Calculated properties

We ran r²SCAN+rVV10 on H2 adsorbed on amorphous SiO2 with 4.1 OH per nm², carrying the product of O-H* + RuCpEt(CO)2 → O-Ru(C5H5)(CO)2* + C2H6 (1.45 nm² supercell) (remark: not checked against measurements; one patch of a glass that a learned potential made; the precursor's own reaction is doubtful; the slab has a lower form) and found that its non-dissociative adsorption energy (negative if bound) is -0.10 eV.